| Formula | System | Method | Remark | Result |
|---|---|---|---|---|
| aqueous cleavage of the Ti-N bond of Ti(OOH)(OH)2-NHTi(OH)3 (a cluster model of titanium nitride in peroxide) by HO2⁻ (keeping its O-O bond) | microsolvated by 3 extra waters, 1 mol/L etchant, metal binds the entering ligand first | ωB97M-V/SMD//B3LYP-D4 | this method missed its lab check; includes the metal's uptake of water; the metal may hold too few waters; forms with a further bridge, which can be much lower, were left out | Gibbs free energy change at 25 °C on going from the separated reactants to transition state 4 (breaking of the Ti-N bond) -42.3 kJ mol⁻¹; G_rel of the product complex (25 °C, reference: infinitely separated reactants) -116.8 kJ mol⁻¹ |
| the aqueous oxidation of the Ge-Sn bond of GeF3-SnH3 (a cluster model of GeSn) by peracetic acid | 3 further explicit waters, etchant at 1 mol/L, multistep oxidation | PBE0-D3(BJ)/SMD//B3LYP-D4 | this method missed its lab check | Gibbs energy of the fourth transition state relative to the separated reactants (Sn-O forms and Sn-O breaks, 25 °C) 37.6 kJ/mol; Gibbs energy of the fourth intermediate relative to the separated reactants (with the bond broken and nothing in its place, 25 °C) 35.8 kJ/mol; Gibbs energy of the fifth transition state relative to the separated reactants (Ge-O forms and O-O breaks, 25 °C) 83.0 kJ/mol; G_rel of the product complex (25 °C, reference: infinitely separated reactants) -349.9 kJ mol⁻¹ |
| HF/HCl-induced Si–O scission in SiF3-OSi(OH)3 (a cluster mimicking SiO2) in aqueous medium | with 3 extra water molecules treated explicitly, 1 mol L⁻¹ preassembled etchant, via an associative pathway | ωB97M-V/C-PCM//B3LYP-D4 | this method missed its lab check | Gibbs free energy change at 25 °C on going from the separated reactants to transition state 4 (breaking of the Si-O bond) 31.1 kJ mol⁻¹; G_rel of the product complex (25 °C, reference: infinitely separated reactants) 27.9 kJ mol⁻¹ |
| the aqueous cleavage of the Si-N bond of SiF3-N(SiH3)2 (a cluster model of silicon nitride) by water (helped by H3PO4) | 3 further explicit waters, etchant at 1 mol/L, associative path | ωB97M-V/SMD//B3LYP-D4 | this method missed its lab check | Gibbs free energy change at 25 °C on going from the separated reactants to transition state 4 (breaking of the Si-N bond) 16.6 kJ mol⁻¹; G_rel of the product complex (25 °C, reference: infinitely separated reactants) -5.9 kJ mol⁻¹ |
| the aqueous cleavage of the Si-O bond of Si(OH)F2-OSi(OH)3 (a cluster model of SiO2) by water (helped by H3PO4) | 3 further explicit waters, etchant at 1 mol/L, associative path | r²SCAN-D4/SMD//B3LYP-D4 | this method missed its lab check | Gibbs free energy change at 25 °C on going from the separated reactants to transition state 4 (breaking of the Si-O bond) 45.5 kJ mol⁻¹; G_rel of the product complex (25 °C, reference: infinitely separated reactants) 9.0 kJ mol⁻¹ |
| Ga–P oxidation by H2O2(aq) in GaP modeled as the GaCl2(H2O)-PH2 cluster | 1 M etchant, +3 explicit H2O, multi-step oxidation | PBE0-D3(BJ)/SMD//B3LYP-D4 | this method missed its lab check; includes the metal's uptake of water; the metal may hold too few waters | Gibbs free energy change at 25 °C on going from the separated reactants to transition state 4 (breaking of the Ga-P bond) -296.4 kJ mol⁻¹; G_rel of the product complex (25 °C, reference: infinitely separated reactants) -333.5 kJ mol⁻¹ |
| the aqueous cleavage of the Sn-O bond of Sn(CH3)(OH)2-OSn(OH)2CH3 (a cluster model of a tin-oxo resist) by HF | 3 further explicit waters, etchant at 1 mol/L, a path on which the metal first binds the new group | ωB97M-V/SMD//B3LYP-D4 | this method missed its lab check; no saddle was found, so a constrained structure stands in for it; includes the metal's uptake of water; the metal may hold too few waters; forms with a further bridge, which can be much lower, were left out | Gibbs free energy change at 25 °C on going from the separated reactants to transition state 4 (breaking of the Sn-O bond) -1.5 kJ mol⁻¹ |
| aqueous etch step in which H2O, aided by the H2PO4⁻ ion, breaks the Si-O bond of the SiO2 model cluster Si(OSiH3)2F-OSiH3 | extra explicit waters: 3, etchant: 1 M, mechanism: associative | ωB97M-V/C-PCM//B3LYP-D4 | this method missed its lab check | Gibbs free energy change at 25 °C on going from the separated reactants to transition state 4 (breaking of the Si-O bond) 57.0 kJ mol⁻¹; G_rel of the product complex (25 °C, reference: infinitely separated reactants) 34.6 kJ mol⁻¹ |
| cleavage of the Si–Ge bond by aqueous HF2⁻ in the Si(GeH3)F2-GeH3 cluster model of SiGe | extra explicit waters: 3, etchant: 1 M, mechanism: associative | ωB97M-V/C-PCM//B3LYP-D4 | this method missed its lab check | Gibbs free energy change at 25 °C from the separated reactants to transition state 4 (H-transfer step) 5.8 kJ mol⁻¹; G_rel of the product complex (25 °C, reference: infinitely separated reactants) -120.9 kJ mol⁻¹ |
| the aqueous oxidation of the Si-P bond of SiH2(OH)-PH2 (a cluster model of phosphorus-doped silicon) by peracetic acid | 3 further explicit waters, etchant at 1 mol/L, multistep oxidation | r²SCAN-D4/SMD//B3LYP-D4 | this method missed its lab check | ΔG(TS4) vs. separated reactants (Si-O formation, 25 °C) -284.2 kJ mol⁻¹; Gibbs energy of the fourth intermediate relative to the separated reactants (adduct after the oxidant has split, 25 °C) -308.9 kJ/mol; G_rel of the product complex (25 °C, reference: infinitely separated reactants) -400.0 kJ mol⁻¹ |
| attack by two HF(aq) on the SiN_x model cluster Si(NH2)3-NHSiH3 with rupture of the Si–N bond | with 3 extra water molecules treated explicitly, 1 mol L⁻¹ preassembled etchant, via an associative pathway | PBE0-D3(BJ)/SMD//B3LYP-D4 | this method missed its lab check; in ωB97M-V/SMD it lies below a neighboring minimum, so is no barrier from that side | Gibbs free energy change at 25 °C from the separated reactants to transition state 4 (H-transfer step) -62.1 kJ mol⁻¹ |
| wet-etch step in which HF2⁻(aq) breaks the Si-Si bond of SiH2(OH)-Si(SiH3)2GeH3 (cluster model of SiGe) | extra explicit waters: 3, etchant: 1 M, mechanism: associative | r²SCAN-D4/SMD//B3LYP-D4 | this method missed its lab check | Gibbs free energy change at 25 °C from the separated reactants to transition state 4 (H-transfer step) 20.7 kJ mol⁻¹; G_rel of the product complex (25 °C, reference: infinitely separated reactants) -80.8 kJ mol⁻¹ |
| cleavage of the Si–Sn bond by aqueous HF2⁻ in the SiH2(OH)-SnH3 cluster model of SiGeSn | adduct-free direct pathway, 1 M etchant, 3 added explicit waters | LC-ωPBE-D3(BJ)/SMD//B3LYP-D4 | this method missed its lab check | G(TS4) − G(separated reactants) at 25 °C (TS4 involving 2 H transfers) 27.3 kJ mol⁻¹; G_rel of the product complex (25 °C, reference: infinitely separated reactants) -78.5 kJ mol⁻¹ |
| the aqueous cleavage of the Si-N bond of Si(OH)3-NHSi(CH3)3 (a cluster model of SiCN) by F⁻ | 3 further explicit waters, etchant at 1 mol/L, associative path | PBE0-D3(BJ)/SMD//B3LYP-D4 | this method missed its lab check | Gibbs free energy change at 25 °C on going from the separated reactants to transition state 4 (breaking of the Si-N bond) 45.0 kJ mol⁻¹; G_rel of the product complex (25 °C, reference: infinitely separated reactants) -3.1 kJ mol⁻¹ |
| aqueous cleavage of the B-O bond of B(OH)2-OSi(OH)3 (a cluster model of borosilicate glass) by HF with acetic acid | with 3 extra water molecules treated explicitly, 1 mol L⁻¹ preassembled etchant, via an associative pathway | LC-ωPBE-D3(BJ)/SMD//B3LYP-D4 | this method missed its lab check | Gibbs free energy change at 25 °C on going from the separated reactants to transition state 4 (breaking of the B-O bond) 40.4 kJ mol⁻¹; G_rel of the product complex (25 °C, reference: infinitely separated reactants) 22.9 kJ mol⁻¹ |
| cleavage of the Al–O bond of the aluminum silicate cluster model Al(OH)2(H2O)-OSi(OH)3 by HF2⁻ in water | microsolvated by 3 extra waters, 1 mol/L etchant, metal binds the entering ligand first | ωB97M-V/C-PCM//B3LYP-D4 | this method missed its lab check; in ωB97M-V/SMD it lies below a neighboring minimum, so is no barrier from that side; includes the metal's uptake of water; the metal may hold too few waters; forms with a further bridge, which can be much lower, were left out | Gibbs free energy change at 25 °C on going from the separated reactants to transition state 4 (breaking of the Al-O bond) -61.0 kJ mol⁻¹ |